With PBE, we obtain for C substituting for B (site 1 of 2) in ScNbB2 in Pmn21 (1 in 16) a mean density of states in a window of roughly ±0.4 eV centred on E_F of 0.538 states/eV per atom.
With BLYP+U, we obtain for millerite (nickel(II) sulfide) a mean density of states in a window of roughly ±0.4 eV centred on E_F of 0.453 states/eV per atom.
Calculations on cubic perovskite ScRh3B with LDA yield a mean density of states in a window of roughly ±0.4 eV centred on E_F of 0.545 states/eV per atom.
Calculations on C1 N1 Nb2 in R-3m, no. 166 with LAK yield a mean density of states in a window of roughly ±0.4 eV centred on E_F of 0.294 states/eV per atom.
With r2SCAN, we obtain for a neutral Ir-on-Zr antisite defect in Ir2 Si2 Ta1 Zr1 in Pmn2_1, no. 31 (24 atoms per supercell) a mean density of states in a window of roughly ±0.4 eV centred on E_F of 0.430 states/eV per atom.
With PBE, we obtain for a neutral O interstitial defect in C1 N2 Ta6 in P312, no. 149 (27 atoms per supercell) a mean density of states in a window of roughly ±0.4 eV centred on E_F of 0.368 states/eV per atom.
Calculations on O4 Sn3 Zn1 in Cmmm, no. 65 with PBEsol yield a mean density of states in a window of roughly ±0.4 eV centred on E_F of 0.232 states/eV per atom.
With PBE, we obtain for substitutional Pb on the Ti site (site 1 of 2) in N5 Ti3 Zr2 in C2/m, no. 12 (sublattice concentration 1/9) a mean density of states in a window of roughly ±0.4 eV centred on E_F of 0.391 states/eV per atom.
With r2SCAN, we obtain for a neutral Co-on-Fe antisite in CoFe in P21/m (32-atom cell) a mean density of states in a window of roughly ±0.4 eV centred on E_F of 0.582 states/eV per atom, a degree of spin polarisation around E_F of -55.72 %, a total magnetic moment per cell of 74.25 μ_B and a largest local magnetic moment (spin contribution) of 2.927 μ_B.
Calculations on Bi1 N4 Sb1 Zn2 in I-4m2, no. 119 with PBEsol yield a mean density of states in a window of roughly ±0.4 eV centred on E_F of 0.179 states/eV per atom.
With PBE, we obtain for Ta6GaGe in Pm-3 a mean density of states in a window of roughly ±0.4 eV centred on E_F of 1.072 states/eV per atom and an excess enthalpy over a mechanical mixture of Pm-3n Ta3Ge and Pm-3n Ta3Ga of 1.627 meV atom⁻¹.
Calculations on substitutional O on the N site in C1 N1 Ti2 in R-3m, no. 166 (doped with 25% oxygen) with PW91 yield a mean density of states in a window of roughly ±0.4 eV centred on E_F of 0.346 states/eV per atom.
Calculations on Ge substituting for Ga in SrGaAl2As in P3m1 (1 in 6) with vdW-DF yield a mean density of states in a window of roughly ±0.4 eV centred on E_F of 0.233 states/eV per atom.
With optB88-vdW, we obtain for Br6 Cs2 Mg1 Ti1 in P-3m1, no. 164 (remark: doubtful) a mean density of states in a window of roughly ±0.4 eV centred on E_F of 0.347 states/eV per atom and a degree of spin polarisation around E_F of 100 %.
Calculations on Mo1 Nb2 S8 W1 in Pmm2, no. 25 with LDA yield a mean density of states in a window of roughly ±0.4 eV centred on E_F of 0.381 states/eV per atom.
With PBEsol, we obtain for a neutral Zr vacancy defect in C6 Ta5 Zr1 in P-3m1, no. 164 (48 atoms per supercell) (remark: doubtful) a mean density of states in a window of roughly ±0.4 eV centred on E_F of 0.270 states/eV per atom.